{"formula": "a-HfO2/a-SiO2 between TiN(001) electrodes with 1.7 extra O atoms per nm²", "case": "Ti atom (bonded to 1 H at 1.76 Å and 6 N at 2.12 to 2.20 Å; bonded to the added H; 4.2 Å into the electrode from the electrode's outer plane against the amorphous HfO2) at interstitial H (3.2 Å into the electrode from the electrode's outer plane against the amorphous HfO2) in a stack", "xc": "PBEsol ΔSCF on r2SCAN geometries", "remark": "atoms' shifts narrowly missed their lab check; one small model of the interface; the stack has a lower, rebuilt form", "Ti 2p core-level shift relative to the same atom in the defect-free structure [eV]": -0.04, "Ti 2p core-level shift in the initial-state approximation, with respect to the same atom in the absence of the defect [eV]": -0.04, "final-state contribution to the Ti 2p core-level shift relative to the same atom without the defect [eV]": 0.00}
{"formula": "Pd2Si", "sg": "P-62m, #189", "case": "silver dopant on a silicon site, the lowest of the inequivalent sites, rich limits set by the pure elements or spontaneous vacancies, ignoring other compounds", "xc": "r2SCAN", "remark": "not checked against measurements", "heat of solution of bulk silver at the Pd-rich limit [eV]": -0.24, "heat of solution of bulk silver at the Si-rich limit [eV]": 1.84}
{"formula": "TaC", "sg": "Fm-3m", "case": "free-standing 0.67 nm thick (100) film, 3 atomic layers, 300 K, current along [011], by projection on atomic spheres", "xc": "r2SCAN", "fraction of the ballistic conductance carried by layer 1 from the top (Ta/C) [%]": 31.1, "fraction of the ballistic conductance carried by layer 2 from the top (Ta/C) [%]": 37.7}
{"formula": "F-passivated Si(111) slab, one F per top Si atom, with 10.4 F per square nanometre adsorbed on it", "case": "1.15 nm² cell", "xc": "rev-vdW-DF2//r2SCAN+rVV10", "remark": "a rebuilt layer, which a real surface needn't reach; r2SCAN+rVV10 missed its lab check on level shifts", "shift of the vacuum level from the unmodified surface, relative to the potential deep in the slab [eV]": -0.31}
{"formula": "4H-SiC", "sg": "P63mc, #186", "case": "complex of a titanium dopant on a silicon site and a beryllium dopant on a silicon site, 4H polytype, charge 0, spin 1, on the hexagonal site of Si and the quasi-cubic site of Si, about Cs symmetry, nucleus: C with 3 Si at 1.86 to 1.87 Å and 1 Be at 2.05 Å, with the most spin, mean of 2 alike", "xc": "r2SCAN on HSE06 geometries", "integrated spin magnetization in the atom's Voronoi volume [electrons]": 0.401}
{"formula": "parallel bilayer of GaSe-type AlS on HfS2 in AbC CaaC stacking", "case": "sites lettered from the bottom, anions in capitals, strained to a common lattice", "xc": "HSE06-D3(BJ) on r2SCAN+rVV10 geometries", "remark": "not checked against measurements; sensitive to the layer spacing, which this method didn't relax", "energy relative to AbC AbbA stacking [meV per unit cell]": 95.57}
{"formula": "reaction Co(tmeda)Cl2* → Co(CH3N(CH3)CH2CHN(CH3)CH3)Cl2* + H* on Co(0001)", "case": "tmeda: tetramethylethylenediamine", "xc": "r2SCAN+rVV10//rev-vdW-DF2", "remark": "this method puts whole depositions too far uphill; a bond is so stretched that an adsorbate may be little more than its pieces", "reaction energy E_rxn, non-interacting separate adsorbates [eV]": 1.01}
{"formula": "GaS/CuGaP2Se6 heterostructure (monolayer on polar monolayer)", "case": "√3×√3 on 1×1 cells, rotated by 30°, the polar layer strained to fit, the polar layer's dipole towards GaS, which lies on its side with the Cu", "xc": "HSE06 on r2SCAN+rVV10 geometries", "remark": "not checked against measurements", "valence band maximum of GaS relative to that of the polar layer [eV]": -0.857, "valence band maximum of GaS relative to the vacuum level below the polar layer [eV]": -7.029, "conduction band offset of GaS relative to the polar layer [eV]": 0.285, "EC of GaS relative to E_vac on the polar-layer side of the stack [eV]": -3.902}
{"formula": "gaseous ScH(iPr)2", "case": "name: hydridodiisopropylscandium", "xc": "binary-encounter-Bethe (BEB) theory on G0W0 levels//ωB97X-D3(BJ)", "remark": "not checked against measurements", "Maxwellian-averaged ionization rate coefficient at an electron temperature of 2 eV [m³/s]": 1.4e-15, "Maxwellian-averaged ionization rate coefficient at an electron temperature of 3 eV [m³/s]": 8.1e-15, "Maxwellian-averaged ionization rate coefficient at an electron temperature of 5 eV [m³/s]": 4.1e-14, "Maxwellian-averaged ionization rate coefficient at an electron temperature of 10 eV [m³/s]": 1.9e-13}
{"formula": "interstitial Cu at the Σ5 (310)[001] symmetric tilt grain boundary in rock-salt TiN", "case": "most stable site, one solute atom per 0.57 nm²", "xc": "r2SCAN", "distance from the Cu solute to the nearest N atom [Å]": 1.84, "distance from the Cu solute to the nearest Ti atom [Å]": 2.33, "QTAIM charge of the Cu solute [e]": 0.13, "Cu solute Voronoi volume [Å³]": 10.3}
{"formula": "amorphous InGaZnO_x (In/Ga/Zn molar ratio 1/3/6)", "case": "Zn atom (with a share of the trapped electrons; neighbours O at 1.93, 2.02 and 2.12 Å; nearest metal Zn at 2.51 Å; 2.54 Å from the defect) at interstitial H (charge -1; as a hydroxyl; nearest metals Zn at 2.5 Å, Ga at 2.5 Å, Zn at 2.5 Å, Ga at 2.7 Å and Zn at 3.0 Å)", "xc": "LAK on r2SCAN geometries", "remark": "such values missed their lab check; a learned potential made the glass; metals trap two of the electrons, and in HSE06 such forms are almost never as stable as charge +1; includes a lasting rearrangement of the glass", "⁶⁷Zn quadrupolar coupling constant C_Q [MHz]": -20.5, "ηQ": 0.24}
{"formula": "CaF2", "sg": "Fm-3m, #225", "case": "interstitial platinum atom, with the pure elements as reservoirs", "xc": "HSE06", "remark": "a lower state may be missing; a hybrid suits this metal reservoir poorly; not checked against measurements", "defect formation energy with EF halfway between the VBM and CBM [eV]": 6.52, "equilibrium charge state for a mid-gap Fermi level [e]": 1, "E_form at the VBM (q = +2) [eV]": -2.06, "E_form at the VBM (q = +1) [eV]": 1.80, "E_form at the VBM (q = 0) [eV]": 6.56, "E_form at the VBM (q = -2) [eV]": 19.76}